DFT results

[LDA] YFe2Ga2C in P4/mmm: enthalpy of formation = -0.47 eV/atom
[PBEsol] Pb2CdSn3Te6 in C2/m: volume per atom = 31.2 Å3/atom
[PBEsol] LaSe2 in C2/m: ε_s = 20.3
[r2SCAN] K2PtS2 in Immm, +3% biaxial strain in the (010) plane, other dimensions held (remark: without LO-TO splitting): highest Γ-point phonon frequency = 339 cm^-1
[MACE-MPA-0 (machine-learned potential)] In3YSb2Se6 in Cm: volume per atom = 29.7 Å3/atom
[PBEsol] TaV in Pm-3m, 1:1 superlattice: volume per atom = 15.3 Å3/atom
[HSE06] Y2S3 in P-3m1: theoretical direct band gap = 3.037 eV [experimental value: Y2S3 (monoclinic, P21/m): band gap 2.58 eV]
[HSE06] Fr2KYI6 in Fm-3m, in the unit cell of Fr2KYBr6: theoretical direct band gap = 4.126 eV